Simulation summary

hexagonal gallium(III) nitride (P6₃mc), wurtzite, [0001] tension at a fixed hydrostatic pressure of 4 GPa, other stress components relaxed, stress and strain relative to the hydrostatic state / r2SCAN / shortest Ga-N distance (among the unstrained crystal's neighbours, at the highest stress): 1.94 Å / longest Ga-N distance (among the unstrained crystal's neighbours, at the highest stress): 2.24 Å
gaseous Ga(NEt2)3⁺, doublet, cation of: tris(diethylamido)gallium / ωB97X-D3(BJ) / shortest Ga-N distance (center to ligand): 1.793 Å / longest Ga-N distance (center to ligand): 2.010 Å / smallest N-Ga-N angle: 107 degrees / largest N-Ga-N angle: 146 degrees